DFT results

We ran HSE06 on r2SCAN geometries on an O atom (neighbours Ga at 1.82 Å (which has 3 O), Zn at 2.05 Å (4 O), Zn at 2.15 Å (4 O), In at 2.53 Å (5 O); 2.06 Å from the defect) at an O vacancy (charge +1; the missing O was bonded to 2 Ga and 1 Zn; nearest metals Ga at 1.6 Å, Ga at 1.8 Å, Zn at 2.0 Å, Zn at 3.1 Å and Ga at 3.7 Å) in underdense amorphous InGaZnO4 of density 5.24 g/cm³ (remark: not checked against measurements; a learned potential made the glass; this form is never the stable one in HSE06) and found that its isotropic ¹⁷O hyperfine constant a_iso is -36.4 MHz, its principal ¹⁷O HFCC (smallest in magnitude) is -20.4 MHz, its ¹⁷O hyperfine principal value (intermediate in magnitude) is -20.7 MHz and its oxygen-17 principal hyperfine parameter A of largest magnitude is -68.3 MHz.